c-[C(C(C)(CH$_{3}$))CHCHC(CH$_{3}$)CHCH]* + O* → c-[C(C(C)(CH$_{3}$))CHCHC(CH$_{2}$)CHCH]* + OH* on Ru(0001) was studied in rev-vdW-DF2, where its carbon-hydrogen distance in the activated complex (bond being broken) equals 1.40 Å, its H–O distance in the transition state, forming bond equals 1.27 Å, its rigid-slab imaginary frequency at the first-order saddle point, given as a positive number equals 1467 1/cm, its net Bader charge of the adsorbate at the transition state equals -1.53 e and its ΔZPE‡ (forward) equals -0.15 eV. Within rev-vdW-DF2, the loss of one H atom from adsorbed CH$_{2}$C(O)CHC(C)O to the Rh(211) surface, leaving CHC(O)CHC(C)O* and H* is found to have a carbon-hydrogen distance in the activated complex (bond being broken) of 1.61 Å, a rigid-slab imaginary frequency at the first-order saddle point, given as a positive number of 823 1/cm, a net Bader charge of the adsorbate at the transition state of -1.09 e and a ΔZPE‡ (forward) of -0.16 eV.